According to RPBE//r2SCAN+rVV10, the reaction Ru(chd)(CO)3 → Ru(chd)(CO)2* + CO (Ru(chd)(CO)3 = tricarbonyl(1,3-cyclohexadiene)ruthenium) on disordered RuO2 layer on Ru(0001), with 3.8 OH per nm² (a model of ruthenium's native oxide) (1.57 nm² cell) (remark: not checked against measurements; its electronic state is in doubt; one patch of a glass that a learned potential made; other bonds change too) has a reaction energy from the separated reactants to the adsorbed products of 1.40 eV, a reaction energy from the separated reactants to the separated products of 1.37 eV and a gaseous product desorption energy of -0.03 eV.
At the ωB97M-V//r2SCAN+rVV10 level, the reaction O-H* + Mo(NMe2)4 → O-Mo(NMe2)3* + HNMe2 (Mo(NMe2)4 = tetrakis(dimethylamido)molybdenum) on amorphous HfO2 with 6.7 OH/nm² (supercell area of 1.19 nm²) (remark: not checked against measurements; one patch of a glass that a learned potential made; the path was followed in a higher electronic state) shows a reaction energy from the separated reactants to the adsorbed products of -2.30 eV and a gaseous product desorption energy of 0.96 eV.
At the rev-vdW-DF2//r2SCAN+rVV10 level, the reaction O-H* + Ru(PhEt)(Et-chd) → O-Ru(Et-chd)(PhEt·H)* (Ru(PhEt)(Et-chd) = (1-ethyl-1,4-cyclohexadiene)(ethylbenzene)ruthenium) on TiN(111) ending in a complete oxygen layer at the would-be nitrogen sites, with every third O atom bonded to H (supercell area of 0.93 nm²) (remark: not checked against measurements; the path runs on past a lower product) shows a reaction energy from the separated reactants to the adsorbed products of -0.04 eV.
According to ωB97M-V//r2SCAN+rVV10, the reaction Cl* + Hf(NEtMe)4 → NEtMe* + HfCl(NEtMe)3 (Hf(NEtMe)4 = tetrakis(ethylmethylamido)hafnium) on (101) surface of α-cristobalite SiO2 with an areal chlorine density of 4.9 nm⁻² (supercell area of 1.63 nm²) (remark: not checked against measurements) has a reaction energy from the separated reactants to the separated products of -1.10 eV and an overall energy change from isolated reactants to isolated products (with annealing of the surface) of -1.21 eV.
According to ωB97M-V//r2SCAN+rVV10, the reaction Ru(cymene)(chd·H)* + H2 → RuH(cymene)(chd·H)* + H* (with that H on an atom that held the fragment) on β-Si3N4(0001) with 6.0 OH and 6.0 NH per nm², carrying the product of O-H* + Ru(cymene)(chd) → O-Ru(cymene)(chd·H)* (supercell area of 1.50 nm²) (remark: not checked against measurements; a product has no bond to the surface, and might desorb; other bonds change too; the slab has a lower form) has a reaction energy with the products still adsorbed and the surface annealed, referenced to the separated reactants of -0.42 eV.
According to r2SCAN+rVV10, the reaction MoCl3(μ-O)* + H2 → MoHCl2(μ-O)* + HCl on Si(100)-(2×1), with one H on each dimer atom, carrying the product of MoOCl4 → MoOCl3* + Cl* (opening one of the surface's Si-Si bonds) (supercell area of 1.18 nm²) (remark: not checked against measurements; other bonds change too; the precursor's own reaction is doubtful) has a reaction energy from the separated reactants to the adsorbed products of 0.61 eV and a gaseous product desorption energy of 0.32 eV.
At the optB88-vdW//r2SCAN+rVV10 level, the reaction Si-H* + SiCl4 → Si-Cl* + SiHCl3 on Si0.5Ge0.5(100)-(2×1):H (1 H per dimer atom) (supercell area of 1.22 nm²) (remark: not checked against measurements; one random arrangement of the alloy) shows a reaction energy from the separated reactants to the adsorbed products of -0.58 eV, a reaction energy from the separated reactants to the separated products of -0.16 eV and a gaseous product desorption energy of 0.42 eV.
According to r2SCAN+rVV10, the reaction Mo(CO)6 → Mo(CO)6* (between the inhibitors) at a full inhibitor layer of (dimethylamino)dimethyl(octyl)silane (bound by SiMe2(nOct)(NMe2) → SiC11H26N* + CH3*; 1.3 per nm²) on clean W(110) surface (supercell area of 1.48 nm²) (remark: not checked against measurements; the inhibitors move aside, over an unknown barrier) has a reaction energy from the separated reactants to the adsorbed products of -3.78 eV.
According to HSE06-D3(BJ)//r2SCAN+rVV10, the reaction C10H23OSi* + H2 → C10H24OSi + H* at a full inhibitor layer of (dimethylamino)dimethyl(octyl)silane (bound by SiMe2(nOct)(NMe2) + H* → SiC10H23* + C2H7N; 2.7 per nm²) on amorphous Al2O3 with 7.2 OH/nm² (supercell area of 1.11 nm²) (remark: r2SCAN+rVV10 missed its lab check on layers' densities and losses; one patch of a glass that a learned potential made; the slab has a lower form) has a reaction energy from the separated reactants to the adsorbed products of 1.49 eV, a reaction energy from the separated reactants to the separated products of 2.54 eV and a gaseous product desorption energy of 1.06 eV.
According to ωB97M-V//r2SCAN+rVV10, the reaction Mo(cht)(CO)2* + H2 → Mo(cht)(CO)(H2)* + CO on a-Ta2O5 (4.7 OH nm⁻²) bearing Mo(cht)(CO)2* from Mo(cht)(CO)3 → Mo(cht)(CO)2* + CO (supercell area of 1.27 nm²) (remark: not checked against measurements; one patch of a glass that a learned potential made; the slab has a lower form) has a reaction energy from the separated reactants to the adsorbed products of 0.61 eV, a reaction energy from the separated reactants to the separated products of 1.03 eV and a gaseous product desorption energy of 0.42 eV.
According to HSE06-D3(BJ)//r2SCAN+rVV10, the reaction Ru(dmbd)(CO)2* + H2 → Ru(dmbd)(CO)2(H2) (which leaves the surface) on wurtzite CoO(0001) with 5.7 bridging OH per nm² (a model of cobalt's native oxide), carrying the product of Ru(dmbd)(CO)3 → Ru(dmbd)(CO)2* + CO (1.40 nm² cell) (remark: not checked against measurements; other bonds change too) has a reaction energy from the separated reactants to the adsorbed products of -0.09 eV, a reaction energy from the separated reactants to the separated products of 1.26 eV and a gaseous product desorption energy of 1.35 eV.
According to optB88-vdW//r2SCAN+rVV10, the reaction [C6H13S]* + MoO2Cl2 → Cl* + [C6H13S]MoO2Cl* at a full inhibitor layer of hexanethiol (bound by HexSH → C6H13S* + ½ H2; 5.9 per nm²) on bare Mo(110) (1.54 nm² cell) (remark: not checked against measurements; other bonds change too) has a reaction energy from the separated reactants to the adsorbed products of -2.24 eV and a reaction energy from the separated reactants to the separated products of 1.21 eV.
According to optB88-vdW//r2SCAN+rVV10, the reaction [C6H6N]* + MoO2Cl2 → Cl* + [C6H6N]MoO2Cl at a full inhibitor layer of aniline (bound by aniline → C6H6N* + ½ H2; 3.7 per nm²) on clean Cu(110) surface (supercell area of 1.08 nm²) (remark: not checked against measurements) has a reaction energy from the separated reactants to the separated products of -0.14 eV.
At the optB88-vdW//r2SCAN+rVV10 level, the reaction [C5H14NSi]* + HfCl4 → Cl* + [C5H14NSi]HfCl3* at a full inhibitor layer of (dimethylamino)trimethylsilane (bound by SiMe3(NMe2) → SiC5H14N* + ½ H2; 2.2 per nm²) on bare Ru(10-10) (0.92 nm² cell) (remark: not checked against measurements; a product has no bond to the surface, and might desorb; its electronic state is in doubt; r2SCAN+rVV10's magnetism here may be an artefact) shows a reaction energy from the separated reactants to the adsorbed products of -0.53 eV.
At the optB88-vdW//r2SCAN+rVV10 level, the reaction Ru(tmm)(CO)3 → C7H5O3Ru* + H* (by C-H scission; Ru(tmm)(CO)3 = tricarbonyl(trimethylenemethane)ruthenium) at a full inhibitor layer of butanal (bound by butanal → C4H7O* + ½ H2; 6.1 per nm²), less one molecule per cell, on bare Co(0001) (1.47 nm² cell) (remark: not checked against measurements; the inhibitors move aside, over an unknown barrier; the reference layer relaxed to a lower form) shows a reaction energy from the separated reactants to the adsorbed products of 1.06 eV.
According to rev-vdW-DF2//r2SCAN+rVV10, the reaction MoCl5 → MoCl4* + Cl* at a full inhibitor layer of pyridine (bound by pyridine → C5H4N* + H*; 2.0 per nm²) on amorphous MoO3 slab with a surface OH density of 4.1 per nm², modeling the native oxide on molybdenum (supercell area of 1.46 nm²) (remark: not checked against measurements; a surface atom is drawn up, over an unknown barrier; its electronic state is in doubt; may be too low, as electrons probably enter the slab's coarsely sampled conduction band; one patch of a glass that a learned potential made) has a reaction energy from the separated reactants to the adsorbed products of -2.27 eV.
According to HSE06-D3(BJ)//r2SCAN+rVV10, the reaction O-H* + Mo(PhEt)2 → O-Mo(PhEt)(PhEt·H)* (Mo(PhEt)2 = bis(ethylbenzene)molybdenum) on 4H-SiC(0001), with one OH on each top Si atom (0.98 nm² cell) (remark: not checked against measurements; on the hexagonally stacked one of this polytype's two terraces; the path runs on past a lower product) has a reaction energy from the separated reactants to the adsorbed products of 1.34 eV.
At the optB88-vdW//r2SCAN+rVV10 level, the reaction Hf(NMe2)4 → Hf(NMe2)3* + NMe2* (Hf(NMe2)4 = tetrakis(dimethylamido)hafnium) at a full inhibitor layer of (dimethylamino)trimethylsilane (bound by SiMe3(NMe2) → SiC5H14N* + ½ H2; 1.9 per nm²) on bare cubic TaN(100), distorted (supercell area of 1.54 nm²) (remark: not checked against measurements; its electronic state is in doubt; the ideal slab's distortion is peculiar to this cell) shows a reaction energy from the separated reactants to the adsorbed products of -0.68 eV.
At the ωB97M-V//r2SCAN+rVV10 level, the reaction RuEt(CO)2* + H2 → RuH(CO)2* + C2H6 on hydroxylated monoclinic ZrO2(-111), with 4.5 bridging OH per nm², carrying the product of O-H* + RuCpEt(CO)2 → O-RuEt(CO)2* + CpH (supercell area of 1.33 nm²) (remark: not checked against measurements; the reference surface relaxed to a lower form) shows a reaction energy from the separated reactants to the adsorbed products of -0.89 eV, a reaction energy from the separated reactants to the separated products of -0.48 eV, an overall energy change from isolated reactants to isolated products (with annealing of the surface) of -0.90 eV and a gaseous product desorption energy of 0.40 eV.
At the optB88-vdW//r2SCAN+rVV10 level, the reaction [C6H5N]H* + MoO2Cl2 → [C6H5N]MoOCl2(OH)* at a full inhibitor layer of aniline (bound by aniline → C6H6N* + H*; 3.6 per nm²) on unpassivated (111)-oriented CoSi2 with a terminal Si-Co-Si trilayer (supercell area of 1.10 nm²) (remark: not checked against measurements) shows a reaction energy from the separated reactants to the adsorbed products of -0.46 eV.